First-principles data

Crystal & Space group & Case & Method & Remark & Result \\
\hline
HfO$_{2}$($\bar{1}$11) (monoclinic, hydroxylated, 2.3 terminal OH nm⁻² + 2.3 bridging OH nm⁻²) & - & surface Hf atom (bonded to 6 O and H; 1.6 Å below the adsorbate-free surface's top heavy atom) beside the adsorbed product of the step O-SiH2(NHtBu)* + H2O → O-SiH2(OH)* + tBuNH2 (earlier: SiH2(NHtBu)2 binds at O-H and loses NHtBu as tBuNH2), θ = 0.76 nm⁻² & PBEsol ΔSCF on r2SCAN+rVV10 geometries & its lab check passed, but had no case like this; the product may have lower forms; less sure for a transition metal in a compound & Hf 4f7/2 chemical shift referenced to the substrate's own Hf 4f7/2 line 0.01 eV \\
surface-hydroxylated (0001) α-Al$_{2}$O$_{3}$ (areal density of bridging OH = 15.3 nm⁻²) & - & surface O atom (bonded to 2 Al, and to W of the adsorbate; accepting an H bond from O; level with the adsorbate-free surface's top heavy atom) beside the adsorbed product of the step O-WCl4* + H2O → O-WCl3(OH)* + HCl (earlier: WCl5 binds at O-H and loses Cl as HCl), θ = 0.73 nm⁻² & r2SCAN on r2SCAN+rVV10 geometries & the product may have lower forms & ground-state q$_{Bader}$(O) -1.33 e; final-state partial charge on O from Bader analysis, including the charge of the core hole -0.83 e \\
ligand-exchange intermediate for WO(CH$_{3}$)$_{3}$F(g) + Al(CH$_{3}$)$_{3}$(g) → WO(CH$_{3}$)$_{4}$(g) + Al(CH$_{3}$)$_{2}$F(g) & - & on the singlet surface, new bonds made with the old ones still present & ωB97X-V & - & Al–F separation for the bond created by the reaction 1.79 angstrom; Al–F Mayer BO (bond made in the reaction) 0.62 \\
SiH2Cl2 adsorbed on Si-terminated IrSi(011) (axes b < a < c) precovered with 4.4 PF3 per nm² & - & 1.57 nm² of surface per periodic cell & rev-vdW-DF2 & - & adsorbate net charge from Bader charge analysis 0.03 e; adsorption-induced work function change -0.15 eV; highest-frequency harmonic mode of the adsorbate 2218 cm-1 \\
reaction Rh(C2H4)2(Cp)* + H* → Rh(C2H4)2* + CpH* on Rh(100) & - & - & optB88-vdW//rev-vdW-DF2 & this method puts whole depositions too far uphill; an adsorbate's ring lies on the surface, and has nearly left its metal & reaction energy at infinite separation of the adsorbed species -0.62 eV \\
tungsten nitride WN & Pm$\bar{3}$m & vanadium diffusing interstitially & RPBE on r2SCAN geometries & - & magnetic moment of the vanadium atom in the minimum-energy configuration 0.51 μ_B \\
amorphous Ga-Zn-O with Ga:Zn = 1:5 & - & O atom (bonded to 4 Zn; 3.07 Å from the defect) (the higher in coupling of 2 such) at interstitial H (charge -1; as H on metal; nearest metals Zn at 1.6 Å, Zn at 1.7 Å, Zn at 2.8 Å, Zn at 3.1 Å and Zn at 3.2 Å) & LAK on r2SCAN geometries & such values missed their lab check; a learned potential made the glass; usually not the lowest form at this charge; includes a lasting rearrangement of the glass & oxygen-17 quadrupolar coupling C_Q -1.58 MHz \\
amorphous In-Zn-O with In:Zn = 5:1 & - & O atom (bonded to 3 In; 3.97 Å from the defect) at interstitial H (charge +1; as a hydroxyl; nearest metals Zn at 2.4 Å, In at 2.6 Å, In at 2.7 Å, In at 3.0 Å and In at 3.1 Å) & HSE06 on r2SCAN geometries & such values missed their lab check; a learned potential made the glass & oxygen-17 quadrupolar coupling C_Q -5.24 MHz \\
In$_{2}$O$_{3}$ in the amorphous state & - & In atom (bonded to 6 O; 3.63 Å from the defect) at interstitial H (charge +1; as a hydroxyl; nearest metals In at 2.4 Å, In at 2.4 Å, In at 2.5 Å, In at 2.7 Å and In at 3.5 Å) & LAK on r2SCAN geometries & such values missed their lab check, which had only other elements; a learned potential made the glass; the structure isn't a minimum in HSE06 & ¹¹⁵In quadrupolar coupling constant C_Q 298 MHz \\
4H-SiC & P63mc & Mg on Si's site next to Sc on Si's site, 4H polytype, charge -1, spin 1, on the hexagonal site of Si and the quasi-cubic site of Si, about C1 symmetry, nucleus: Si with 4 C at 1.80 to 1.89 Å, 1.8 Å from the atom with the most spin & HSE06 & the ground state is unsure & site spin magnetisation (Voronoi-cell integration) 0.005 electrons; l = 0 projected spin population in the atom's PAW sphere -0.003 electrons; p-orbital spin population in the atom's PAW sphere -0.009 electrons; d-orbital spin population in the atom's PAW sphere 0.011 electrons \\
P-4m2 Si$_{3}$Ge with 3.8×10²⁰ N atoms/cm³ occupying 1.04% of the Si positions & - & ordered alloy, periodic array of neutral dopants, site next to 4 Si, undoped r2SCAN lattice, site symmetry m, no SOC & TASK on r2SCAN geometries & not checked against measurements; another form is close in energy, and other methods may prefer it; one dopant per cell can't show mixed charge states & no. of free carriers per dopant (host conduction or valence band) 0.00 \\
amorphous In-Ga-O with In:Ga = 1:5 & - & O atom (bonded to 3 Ga; 2.77 Å from the defect) at an O vacancy holding two H (charge 0; as two H on metals; the missing O was bonded to 3 Ga; nearest metals Ga at 1.9 Å, Ga at 2.0 Å, Ga at 2.1 Å, Ga at 3.7 Å and Ga at 3.9 Å) & r2SCAN & not checked against measurements; a learned potential made the glass; with the core hole its sign may differ & initial-state ΔBE(O 1s) vs. the O mean in the defect-free film 0.09 eV; change in the atom's initial-state O 1s binding energy on introducing the defect 0.08 eV \\
amorphous In-Zn-O with In:Zn = 1:2 & - & O atom (bonded to 1 In and 2 Zn; 2.87 Å from the defect) at an O vacancy with one H 2.9 Å away (charge -1; as H on metal; the missing O was bonded to 1 In and 3 Zn; the metals nearest to the vacant site are Zn at 1.5 Å, Zn at 1.6 Å, Zn at 1.9 Å, In at 2.7 Å and In at 2.9 Å) & r2SCAN & not checked against measurements; a learned potential made the glass; metals trap two of the electrons, and in HSE06 such forms are almost never as stable as charge +1; without the cell's charged background, about 0.2 eV higher per unit of positive charge; with the core hole its sign may differ & initial-state ΔBE(O 1s) vs. the O mean in the defect-free film -0.19 eV; change in the atom's initial-state O 1s binding energy on introducing the defect 0.17 eV \\
interstitial N near the interface of SiO2 on Si3N4 & - & 5.9 Å into the amorphous Si3N4 from interface 1, bonded to 3 Si at charge +1, bonded to 3 Si at charge -1 & HSE06 & one site in one model; this method missed its lab check & optical (vertical) transition level ε$_{opt}$(0→-1) with respect to the valence band maximum of amorphous Si$_{3}$N$_{4}$ 2.56 eV; Franck-Condon relaxation energy in charge state -1 after the vertical transition from 0 1.03 eV; optical (vertical) transition level ε$_{opt}$(-1→0) with respect to the valence band maximum of amorphous Si$_{3}$N$_{4}$ 0.55 eV; Franck-Condon relaxation energy in charge state 0 after the vertical transition from -1 0.98 eV; mass-weighted displacement ΔQ between charge states 0 and -1 1.6 amu^½ Å \\
substitutional P on the Ru site in amorphous Ru$_{50}$Ti$_{50}$ & - & arithmetic mean over sites & r2SCAN & not checked against measurements; a learned potential made the glass & substitution energy relative to bulk P and bulk Ru -1.38 eV \\
low quartz (SiO$_{2}$) & - & substitutional Sn impurity at the Si site neighboring a substitutional P impurity at the Si site ($\mathrm{Sn_{Si}}$–$\mathrm{P_{Si}}$), overall spin moment 1 μB when the defect charge is 0, 0 μB when it is -1, metastable arrangement when it is -1 & DD-r2SCAN & such barriers missed their lab check, and real ones can be far lower & electron capture barrier E$_{b}$ (classical, CCD, initial charge state q = 0) 0.60 eV; electron capture barrier from Marcus theory (initial charge state 0) 0.48 eV \\
ordered inverse spinel Zn$_{2}$SnO$_{4}$ & P4$_{1}$22 & interstitial Ti atom ($\mathrm{Ti_{i}}$) & HSE06 & the guest may have taken a host atom's site; this charge state isn't settled & nearest-neighbor Ti-O distance (charge state +4) 1.87 angstrom; nearest-neighbor Ti-O distance (charge state +3) 1.99 angstrom \\
a-InGaZnO$_{4}$ model prepared by cooling at 3 K/ps & - & O atom (bonded to 1 In and 3 Zn; to 1 In and 4 Zn without the defect; 2.75 Å from the defect) at an O vacancy holding one H (charge -1; as H on metal; the missing O was bonded to 2 In and 1 Zn; nearest metals In at 1.8 Å, In at 1.9 Å, Zn at 2.2 Å, Ga at 3.3 Å and Zn at 3.5 Å) & LAK on r2SCAN geometries & such values missed their lab check; a learned potential made the glass; it may ionize in a larger cell; metals trap two of the electrons, and in HSE06 such forms are almost never as stable as charge +1 & oxygen-17 quadrupolar coupling C_Q 2.00 MHz \\
β-Si$_{3}$N$_{4}$(0001) with surface densities of 6.0 nm⁻² for NH$_{2}$ and 6.0 nm⁻² for NH & - & band of the antisymmetric Si-N stretch of NH bonded to two Si (2 modes per cell) at the reacting site before the step N-H* + HfBr4 → N-HfBr3* + HBr, cell covering 1.5 square nanometres & PBEsol & not checked against measurements; less sure, as it couples to atoms that were held & infrared intensity per cell for polarization perpendicular to the surface 4.6 km/mol \\
HfZrO4 & Pc & Si on Hf's site next to Ta on Hf's site, polar orthorhombic phase, Hf and Zr in alternate (001) planes, charge 0, spin 1/2, about C1 symmetry, nucleus: Ta with 7 O at 1.95 to 2.39 Å, part of the defect and with the most spin & PBEsol on HSE06 geometries & this charge is never the stable one & site spin magnetisation (Voronoi-cell integration) 0.514 electrons \\
one In atom on free-standing monolayer 1H-MoS2 with two S vacancies, one in each face and as close as they can be, at 6% biaxial tension & - & - & r2SCAN+rVV10 & this method missed its lab check & E$_{bind}$ at the most favourable binding site, free-atom reference, positive when bound 3.64 eV; most favourable site energy per In atom relative to bulk In -0.99 eV; most favourable site energy, adatom on the perfect sheet taken as zero -1.33 eV \\
porous OSG (SiCOH) network of composition Si$_{27}$C$_{18}$O$_{45}$H$_{54}$ with three Si atoms for every two methyl groups & - & reaction Si-CH3 + HBr → Si-Br + CH4 of one molecule with one Si-CH3 bond, product formed by breaking one 1.84 Å Si-C bond singled out for a low TS, attacked Si center bearing 3 O and 1 C, outgoing C attached to 3 H and 1 Si with its other bonds 111°, 111° and 111° from the one that breaks & r2SCAN+rVV10 & the glass is a bond-switching model & distance from the molecule-derived Br to the attacked Si site 2.22 angstrom \\
amorphous In-Ga-Zn oxide (In:Ga:Zn = 1:3:6) & - & O atom (bonded to 1 Ga and 3 Zn; 3.34 Å from the defect) at an O vacancy (charge +2; the missing O was bonded to 1 Ga and 3 Zn; nearest metals Zn at 2.0 Å, Zn at 2.5 Å, Zn at 2.8 Å, Zn at 2.8 Å and Ga at 3.0 Å) & LAK on r2SCAN geometries & such values missed their lab check; a learned potential made the glass; includes a lasting rearrangement of the glass; the sign means little, as η is near 1 & oxygen-17 quadrupolar coupling C_Q -2.15 MHz \\
reaction 68/5 Ti5Si3(s) + Ti(C6H6)2(g) → 51/5 Ti5Si4(s) + 6 TiH2(s) + 12 TiC(s) & - & - & rev-vdW-DF2 & this method missed its lab check, putting depositions too far uphill & electronic contribution to the reaction energy -21.65 eV; Gibbs free energy of reaction at 200 °C and 1 bar partial pressure of each gas -20.61 eV; Gibbs free energy of reaction at 300 °C and 1 bar partial pressure of each gas -20.17 eV; Gibbs free energy of reaction at 400 °C and 1 bar partial pressure of each gas -19.71 eV \\